Calculated properties

Q: What does r2SCAN+U give for Mn₂MgPbF₈ (space group Cmmm, #65)?
A: The electric field gradient (EFG) V_zz at lead nuclei is 18.7 ×10²¹ V/m², the EFG asymmetry parameter η at the Pb site is 0.09, the electric field gradient (EFG) V_zz at magnesium nuclei is 0.89 ×10²¹ V/m², the EFG asymmetry parameter η at the Mg site is 0.09, the Mg NQCC (absolute value) is 4.26 MHz and the maximum magnesium nuclear quadrupole resonance (NQR) frequency is 1.28 MHz.

Task: estimate the r2SCAN+rVV10 result for Ba₂TeSe₅ (space group Cm, #8).
Answer: elastic constant C11 51.6 GPa, elastic constant C12 22.8 GPa, elastic constant C13 22.5 GPa, elastic constant C22 74.7 GPa, elastic constant C23 21.4 GPa and elastic constant C33 48.4 GPa

Q: What does DFT-HSE06 give for PuCuBaS₃ (space group Cmcm, #63)?
A: The theoretical E_g^dir is 1.28 eV.

Task: estimate the DFT-r2SCAN result for Ti4IrZn3 (space group P4/mmm).
Answer: elastic constant C11 260 GPa, elastic constant C12 58.0 GPa, elastic constant C13 128 GPa, elastic constant C33 161 GPa, elastic constant C44 82.8 GPa and elastic constant C66 26.8 GPa

Q: What does r2SCAN + spin-orbit coupling give for HgMgSe₂ (space group Pmn2₁, #31)?
A: The magnitude of the valence-band spin splitting is 0.00 meV, the valence-band spin-splitting constant is 0.32 eV Å, the magnitude of the conduction-band spin splitting is 0.00 meV and the spin-splitting coefficient α for conduction electrons is 0.17 eV Å.

Q: What does r2SCAN+rVV10 give for BiBa₆Sb₂As (space group P2₁/c, #14)?
A: The per-atom electron population of the occupied As(4p) states is 5.0 and the occupied As 4p band center relative to the valence band maximum is -0.87 eV.

Task: estimate the DFT-r2SCAN result for Cd₅B₃O₉Cl (space group Cm, #8).
Answer: average QTAIM atomic volume of Cd 14.5 Å³, average QTAIM atomic volume of B 1.6 Å³, average QTAIM atomic volume of O 14.0 Å³ and average QTAIM atomic volume of Cl 23.3 Å³

Task: estimate the DFT-r2SCAN result for InPt₃Sr₂Si₄ (space group P-4m2, #115).
Answer: 400–700 nm absorption cross section per volume of a sphere in water in the small-particle limit 22 μm²/μm³ and 700–1350 nm absorption cross section per volume of a sphere in water in the small-particle limit 7.0 μm²/μm³

Q: What does DFT-r2SCAN give for Co₆Fe₅Ti (space group Cmmm, #65)?
A: The magnetic moment is 2.1 μ_B/atom.

Q: What does r2SCAN+U give for V₄Sr₄O₁₁ (space group Pm, #6)?
A: The mean atoms-in-molecules (AIM) charge on Sr is 1.61 e, the mean atoms-in-molecules (AIM) charge on V is 2.03 e and the mean atoms-in-molecules (AIM) charge on O is -1.32 e.

Task: estimate the DFT-HSE06 result for Mn₂AgK₃Cl₉ (space group P-3m1, #164).
Answer: theoretical energy band gap 0.0 eV

Q: What does DFT-r2SCAN give for CsCl-type PdLi (space group Pm-3m, #221)?
A: The density of states at the Fermi level is 0.28 per eV per atom.

Q: What does r2SCAN+rVV10 give for CrCuTe₄ (space group C2/m, #12)?
A: The plasma frequency is 2.87 eV, the root mean square (RMS) electron velocity on the Fermi surface is 5.87 ×10⁵ m/s, the interconnect figure of merit ρλ is 37.5 ×10⁻¹⁶ Ω m², the minimum unscreened plasma frequency is 1.63 eV, the largest intraband plasma frequency is 3.40 eV and the product of resistivity and electron mean free path along the most favourable axis is 28.0 ×10⁻¹⁶ Ω m².

Task: estimate the DFT-r2SCAN result for ZnNi₂Ba (space group R-3m, #166).
Answer: mean atomic volume 21 Å³ per atom

Task: estimate the r2SCAN+U result for Co₃MgNa₂O₈ (space group C2/m, #12).
Answer: magnetic moment 0.1 μ_B/atom

Q: What does DFT-r2SCAN give for Cd₄Mg₂Sr (space group I4/mmm, #139)?
A: The per-atom electron population of the occupied Cd(4d) states is 10 and the occupied Cd 4d band centre relative to E_F is -9.27 eV.

Task: estimate the r2SCAN+rVV10 result for Pu₂MnNa₃Te₆ (space group C2/m, #12).
Answer: mean atomic volume 31 Å³ per atom

Q: What does DFT-r2SCAN give for Ga₂Pd₇La₃ (space group I4/mmm, #139)?
A: The density of states at the Fermi level is 0.43 per eV per atom.

Task: estimate the DFT-r2SCAN result for Fe₂TiB₄ (space group Immm, #71).
Answer: mean atoms-in-molecules (AIM) charge on Ti 1.53 e, mean atoms-in-molecules (AIM) charge on Fe 0.56 e and mean atoms-in-molecules (AIM) charge on B -0.66 e

Task: estimate the r2SCAN+rVV10 result for La₆SbS₅ (space group C2/m, #12).
Answer: density of states at the Fermi energy including spin-orbit interaction 0.49 per eV per atom

Task: estimate the r2SCAN+rVV10 result for In2RuI8 (space group C2/m).
Answer: effective mass of electrons 0.79 m0

Task: estimate the r2SCAN+rVV10 result for MgCuNa₂Br₅ (space group Cmc2₁, #36).
Answer: n-type DOS effective mass 0.30 m0, N_c at 300 K 4e+18 cm⁻³, E_CB2 − E_CB1 1.21 eV, hole effective mass 3.5 m0, effective hole mass for density of states calculations 4.7 m0 and effective density of states in the valence band at 300 K 2.5e+20 cm⁻³

Task: estimate the r2SCAN+U+rVV10 result for Cr₂InK₃Cl₉ (space group P-3m1, #164).
Answer: mean atoms-in-molecules (AIM) charge on K 0.90 e, mean atoms-in-molecules (AIM) charge on In 1.39 e, mean atoms-in-molecules (AIM) charge on Cr 1.34 e and mean atoms-in-molecules (AIM) charge on Cl -0.75 e

Q: What does DFT-r2SCAN give for Pt₂NiTi (space group P4/mmm, #123)?
A: The ρλ product along the least favorable axis is 50.1 ×10⁻¹⁶ Ω m².

Task: estimate the r2SCAN+rVV10 result for ThSe (space group Fm-3m) (remark: metallic, and in good metals electrons carry most of the heat).
Answer: κ_e at 300 K (Wiedemann–Franz, PBEsol+SOC) 52 W/m·K, ratio of bulk modulus to shear modulus 3.57, speed of longitudinal sound waves 3.91 km s⁻¹, transverse speed of sound 1.77 km s⁻¹, average acoustic velocity 1.99 km s⁻¹, Debye temperature 200 K and theoretical minimum κ_L 0.47 W/m·K

Q: What does DFT-r2SCAN give for Co₁₂U₆Ge₄C (space group Im-3m, #229)?
A: The density of states at the Fermi energy including spin-orbit interaction is 1.11 per eV per atom.

Q: What does DFT-HSE06 give for SbAs3 (space group Pmm2)?
A: The bandgap calculated with spin–orbit coupling (SOC) is 0.00 eV.

Q: What does DFT-r2SCAN give for InPd₄Mn (space group C2/m, #12)?
A: The per-atom electron population of the occupied Mn(3d) states is 5.4, the occupied Mn 3d band centre relative to E_F is -3.19 eV, the per-atom electron population of the occupied Pd(4d) states is 9.4, the occupied Pd 4d band centre relative to E_F is -2.72 eV, the per-atom electron population of the occupied In(5s) states is 1.1 and the occupied In 5s band centre relative to E_F is -6.46 eV.

Task: estimate the DFT-r2SCAN result for NiVGe (space group Pnma, #62).
Answer: average QTAIM atomic volume of V 10.8 Å³, average QTAIM atomic volume of Ni 12.7 Å³ and average QTAIM atomic volume of Ge 16.0 Å³

Task: estimate the DFT-r2SCAN result for AuRuY₄ (space group C2/c, #15).
Answer: per-atom electron population of the occupied Y(4d) states 2.0, occupied Y 4d band centre relative to E_F -1.69 eV, per-atom electron population of the occupied Ru(4d) states 7.5, occupied Ru 4d band centre relative to E_F -2.26 eV, per-atom electron population of the occupied Au(5d) states 9.5 and occupied Au 5d band centre relative to E_F -5.05 eV

Q: What does DFT-r2SCAN give for Nd(OH)3 (space group P63/m)?
A: The in-plane (ab) electron effective mass is 0.63 m0 and the effective electron mass in the c direction is 0.56 m0.

Q: What does DFT-r2SCAN give for Co₄Ti₂Zr₃ (space group C2/m, #12)?
A: The mean atomic volume is 16 Å³ per atom.